Formula, Space group, Theory, Ba–P nearest-neighbor distance [Å], Ba–Sn nearest-neighbor distance [Å]
Ba6Sn2P, P21/c, r²SCAN, 3.08, 3.51